Simulation summary

| crystal | symmetry | functional | mean interatomic distance between palladium and its 10 nearest neighbouring atoms [Å] |
|---|---|---|---|
| orthorhombic palladium platinum germanide (PdPtGe2) | Pmn21 | r2SCAN | 2.746 |